First-principles data

When Mo$_{3}$Au$_{2}$ [I4/mmm, No. 139] is calculated with HSE06, the ΔE$_{f}$ is 0.2 eV per atom.